Computed values

## RbLu(SeO4)2 (P-3)
DFT-r2SCAN results
E_hull: 0.0 meV/atom
cohesive energy per atom: 4.42 eV atom⁻¹
mass density: 4.35 g cm⁻³